Calculated properties

PBEsol+SOC run on Li3NdBi2(10-10) [P-3m1], 4.0 Å thick film finished: work function φ = 3.3 eV
DFT (r2SCAN) run on Zr4RhGa [I422], (100) surface, 16.6 Å film finished: work function φ = 3.3 eV
mBEEF run on YHfP2(11-20) [R-3m], 5.7 Å thick film finished: work function φ = 3.9 eV
HSEsol run on Au8Al(101) [I4/mmm], 7.2 Å thick film finished: work function φ = 5.0 eV
DFT-PBEsol run on Pd4AuCu, film, in (110) orientation,, roughly 12 Å in thickness, outermost Au sites occupied by Ag finished: work function φ = 5.1 eV
r2SCAN+SOC run on Sc3TiIr4 [P4/mmm], (110) surface, 6.6 Å film finished: work function φ = 4.3 eV
DFT (r2SCAN) run on PtV2S6, Sn substituting for V in a sheet, 1 in 6 (remark: doubtful) finished: work function φ = 6.0 eV
hybrid DFT (HSE06) run on AuAg8, film, in (110) orientation,, thickness ≈ 12 Å, indexed as {100} in the underlying cubic cell, Cu substituted for the outermost Ag finished: work function φ = 4.1 eV